formula & system & functional & remark & result \\
\hline
the gas-phase dissociative electron attachment e⁻ + Mg(OH)(OiPr) → Mg(OiPr) + OH⁻ & - & r²SCAN-D4//ωB97X-D3(BJ) & not checked against measurements & thermochemical reaction threshold ΔE(0 K) 2.81 eV \\
the second transition state in the aqueous cleavage of the Si-H bond of Si(SiH3)2F-H (a cluster model of silicon) by water & 3 further explicit waters, in pure water, associative path; at this point: Si-H breaks and H transfer & ωB97M-V/SMD//B3LYP-D4 & - & Wiberg bond index (WBI) for the Si-H bond to the departing group 0.35; net atomic charge of the silicon centre from intrinsic atomic orbitals 1.00 e; leaving-hydrogen IAO charge -0.30 e \\
polar orthorhombic (Pca21) HfO₂ with Co on 6.25% of the cation sites and compensating vacancies on 3.12% of the O sites & zero stress, single Hf₃₀Co₂O₆₂ SQS, homogeneous polarization switching via Pbcm, O ions crossing the cation planes & r²SCAN+rVV10 & this method missed its lab check; real films switch at far lower fields & theoretical intrinsic coercivity from the steepest slope of the polarization-reversal path, forward 17.0 MV/cm; theoretical intrinsic coercivity from the steepest slope of the polarization-reversal path, backward 17.1 MV/cm \\
HF/a-HfO₂ at 0.8 HF adsorbed per nm², with 6.7 OH per nm² before adsorption & cell area 1.20 nm² & r²SCAN+rVV10 & a rebuilt layer, which a real surface needn't reach; from a provisional projection; one patch of a glass that a learned potential made & initial mean ICOHP of intact Hf–O backbonds, surface Hf later bonded to 1 added F -4.38 eV; mean ICOHP of the intact Hf–O back bonds after modification, for surface Hf bonded to 1 added F -4.27 eV \\